Simulation summary

| Compound | Space group | Case | Theory | Result |
|---|---|---|---|---|
| hexagonal Sc1 Zr7 | P$\bar{6}$m2, No. 187 | spin-orbit: if heavy | isotropic Eliashberg theory in r²SCAN | isotropic Eliashberg T$_{c}$ 0.2 K |
| hexagonal Li3 Sn4 Zn2 | P6$_{3}$/mmc, No. 194 | - | r²SCAN+rVV10 | ρ 5.42 g/cm³; energy above the convex hull of competing phases -12 meV atom⁻¹; cohesion energy 2.74 eV/atom; total density of states (TDOS) at E$_{F}$ 0.19 per eV per atom |
| cubic Ir6 O18 Sr5 | Im$\bar{3}$, No. 204 | - | r²SCAN | ratio of the two largest principal plasma energies (smaller/larger) 1; solar absorption efficiency of a flat surface 73 %; light transmittance τ$_{v}$ of a layer of thickness 10 nm under daylight illumination 81 %; −Re(ε)/Im(ε) at a wavelength of 633 nm 0.00; 633 nm reflectivity 11 %; 633 nm reflectivity contrast between light polarizations 0 points |
| W2CoB2 | Immm | - | the Boltzmann equation for a metal (on r²SCAN's electron-phonon coupling, with PBEsol's spin-orbit correction) | electron mean free path λ at 300 K (r2SCAN, with any SOC correction) 5.8 nm; ρ$_{ph}$(300 K) from r2SCAN with any SOC correction 20.59 micro-ohm cm; r2SCAN resistivity of a square wire of width 8 nm at 300 K, including any spin-orbit correction 24.9 micro-ohm cm; Drude relaxation time at 300 K (r2SCAN, with any spin-orbit correction) 13.6 fs; electrical resistivity anisotropy ratio (max/min) 1.76; lowest principal resistivity ρ$_{min}$ at 300 K (phonon scattering only) 16.05 micro-ohm cm |